DFT results

- Th4UO10 [R-3m]: r2SCAN+U shifted to the HSE06 gap RI (long-wavelength limit) 2.08, ε∞ 4.31, refractive index at 589 nm 2.12, birefringence in the long-wavelength limit 0.015, Δn(589 nm) 0.024, threshold energy for direct absorption of 1 per micrometer 2.67 eV